- luzonite Ga0.75Al0.25As (P-43m, cubic), substitutional Li on the Al site (LiAl), ordered alloy: DD-RSH-CAM (remark: not converged with the cell's size) ZPL position for electron capture by a center of charge -1 1.58 eV, Franck-Condon shift dFC for capture of an electron by a center of charge -1 0.21 eV, average phonon energy ⟨ħω⟩ for electron trapping at a defect of charge -1 29 meV, lower bound on the HR factor for electron capture at charge -1 7.3, classical electron capture barrier for charge state -1 2.20 eV, PL peak position for radiative electron capture by the -1 charge state 1.37 eV
- zincblende gallium monoarsenide (F-43m, cubic), substitutional Mo on the Ga site (MoGa), spin magnetic moments of 2 and 1 μB in charge states +1 and 0, respectively: DD-r²SCAN (remark: the spin is unsure) offset ΔQ of the potential energy curve minima for charge states +1 and 0 1.10 amu^½ Å, maximum displacement of any atom between the q = +1 and q = 0 geometries 0.04 Å
- cubic Y2O3 (Ia-3), Si on Y's site, on the Y site with 6 O neighbours at a mean 2.28 Å, net spin 1 μB at charge 0 and 0 μB at charge -1, in a metastable form at charge -1: r2SCAN meta-GGA (remark: one charge is never the lowest (negative U); one charge would lose its carrier to a band) offset ΔQ of the potential energy curve minima for charge states 0 and -1 2.28 amu^½ Å, maximum displacement of any atom between the q = 0 and q = -1 geometries 0.13 Å
- wurtzite gallium mononitride (P63mc, hexagonal), pair made of substitutional Ca on the Ga site and substitutional Si on the Ga site (CaGa–SiGa), net charge 0 e: r2SCAN meta-GGA (remark: such values missed their lab check) initial-state chemical shift of the nitrogen 1s binding energy for one atom 1.2 Å from the centre of the defect, referenced to the perfect lattice -0.60 eV, initial-state EB(defective) − EB(pristine) for N 1s, averaged over 2 atoms 2.4 Å from the defect center 0.45 eV, initial-state chemical shift of the nitrogen 1s binding energy for one atom 2.7 Å from the centre of the defect, referenced to the perfect lattice -0.95 eV, initial-state chemical shift of the nitrogen 1s binding energy for one atom 2.8 Å from the centre of the defect, referenced to the perfect lattice -1.07 eV, initial-state chemical shift of the nitrogen 1s binding energy for one atom 3.3 Å from the centre of the defect, referenced to the perfect lattice 0.35 eV, initial-state chemical shift of the nitrogen 1s binding energy for one atom 3.5 Å from the centre of the defect, referenced to the perfect lattice 0.20 eV